DFT results

1. Cu₇Sn [#225]: r2SCAN+SOC atomic volume 13 Å3/atom
2. ordered LaCu₂Zn₀.₅Hg₁.₅ [#21]: PET-OMat-S (machine-learned potential) bulk modulus K 71 GPa
3. PdNi3Si4 [Amm2], -2% biaxial strain in the (100) plane: r2SCAN meta-GGA density of states N(E) averaged over approximately EF ± 0.2 eV 0.250 states/eV per atom, E_strain 7.870 meV per atom, average in-plane stress (σxx + σyy)/2 (tensile > 0) -5.103 GPa
4. In2GaAlN4 [P-42m], -2% biaxial strain in the (001) plane: r2SCAN meta-GGA strain perpendicular to the (001) plane 2.268 %
5. V₄W [#166]: r2SCAN+SOC computed electronic band gap 0.0 eV
6. Nb₃Au [#223], +1.5% biaxial strain in the (111) plane: PET-OMat-S (machine-learned potential) (remark: without LO-TO splitting) highest optical phonon frequency at Γ 237 cm^-1
7. ScGe₂ [#63], -1% biaxial strain in the (001) plane: AM05 density of states N(E) averaged over approximately EF ± 0.2 eV 0.395 states/eV per atom
8. MgTi [P-6m2]: DFT (PBEsol) atomic volume 19 Å3/atom
9. AlInPBi [#25]: HSE06 hybrid DFT computed electronic band gap 0.0 eV
10. TiWPtAl3 [Amm2]: OFR2 atomic volume 15 Å3/atom
11. CuAl₃P₂Te₂ [#115]: TASK electron band mass 0.40 m_0
12. K2YBiSe3S [Pm]: DFT (PBEsol) ε∞ (isotropic average) 6.820, long-wavelength index of refraction (isotropic average) 2.611